Computed values

formula	symmetry	method	minimum optical phonon frequency ω<sub>min</sub> at the Γ point (imaginary modes negative) [cm^-1]
BiAsSTe2	R3m	r2SCAN+rVV10	31.51